DFT results

monoclinic YAl$_{7}$N$_{8}$ (Cm), Mn on the Y site by r²SCAN with HSE06 band edges (remark: Its formation energy is below zero at every Fermi level, so either the crystal takes up this defect in bulk, or a competing phase that would limit it isn't listed) → number of unpaired electrons in the +2 charge state 2, number of unpaired electrons in the +1 charge state 3, number of unpaired electrons in the 0 charge state 4, number of unpaired electrons in the -1 charge state 5
monoclinic Ca$_{4}$SiN$_{4}$ (P2$_{1}$/c), Si self-interstitial by r²SCAN with HSE06 band edges (remark: further charges may be stable) → number of unpaired electrons in the +4 charge state 0.00, number of unpaired electrons in the +3 charge state 1, number of unpaired electrons in the +2 charge state 0.00, number of unpaired electrons in the +1 charge state 1, number of unpaired electrons in the -1 charge state 1
RbAuBr4 (P21/c), interstitial Au by r²SCAN+rVV10 with HSE06 band edges (remark: further charges may be stable) → number of unpaired electrons in the +2 charge state 1, number of unpaired electrons in the +1 charge state 0.00, number of unpaired electrons in the 0 charge state 1
monoclinic Zn$_{2}$Ge$_{2}$AsP$_{3}$ (C2), Fe on the Zn site by r²SCAN with HSE06 band edges → number of unpaired electrons in the +1 charge state 5, number of unpaired electrons in the 0 charge state 4, number of unpaired electrons in the -1 charge state 3
NASICON-type RbZr$_{2}$(PO$_{4}$)$_{3}$, Zr self-interstitial by r²SCAN with HSE06 band edges (remark: further charges may be stable) → number of unpaired electrons in the +4 charge state 0.00, number of unpaired electrons in the +3 charge state 1, number of unpaired electrons in the +1 charge state 1, number of unpaired electrons in the 0 charge state 0.00
tetragonal Sr$_{3}$GeO$_{5}$ (P4/ncc), Li on the Sr site, frac. coords [0.06, 0.94, 0.25], Wyckoff symbol 8f by r²SCAN with HSE06 band edges (remark: further charges may be stable) → number of unpaired electrons in the 0 charge state 1, number of unpaired electrons in the -1 charge state 0.00
BaTiF6 (R-3m), F vacancy by r²SCAN with HSE06 band edges → number of unpaired electrons in the +1 charge state 0.00, number of unpaired electrons in the 0 charge state 1
Sc2(CN2)3 (R-3c), interstitial Cu by r²SCAN with HSE06 band edges → number of unpaired electrons in the +2 charge state 1, number of unpaired electrons in the +1 charge state 0.00, number of unpaired electrons in the -1 charge state 0.00, number of unpaired electrons in the -2 charge state 1
K2LiAlH6 (R-3m), interstitial Al by r²SCAN with HSE06 band edges (remark: further charges may be stable) → number of unpaired electrons in the +3 charge state 0.00, number of unpaired electrons in the +1 charge state 0.00, number of unpaired electrons in the 0 charge state 1, number of unpaired electrons in the -1 charge state 0.00
cubic SrSnF$_{6}$ (Fm-3m), missing F atom by r²SCAN with HSE06 band edges → number of unpaired electrons in the +1 charge state 0.00, number of unpaired electrons in the 0 charge state 1, number of unpaired electrons in the -1 charge state 0.00
scheelite-type SrMoO$_{4}$, C on the O site by r²SCAN with HSE06 band edges (remark: further charges may be stable) → number of unpaired electrons in the -2 charge state 0.00
bixbyite In$_{2}$O$_{3}$ (Ia-3), Mo on the In site, 24d site (0.28, 0, 0.25) by r²SCAN with HSE06 band edges (remark: further charges may be stable) → number of unpaired electrons in the +3 charge state 0.00, number of unpaired electrons in the +2 charge state 1